DFT results

At the r²SCAN+rVV10 level, the reaction HfCl2* + F* + HCl(g) → HfCl3* + HF(g) at a top Hf atom (originally bonded to 5 F and 1 O) on amorphous-phase HfO2, θ(F) = 6.7 nm⁻² (surface unit cell of 1.19 nm²) (remark: not checked against measurements; a state may be metastable; one patch of a glass that a learned potential made; the surface is metastable, as it has a lower form) shows an energy change on ligand uptake of 0.30 eV.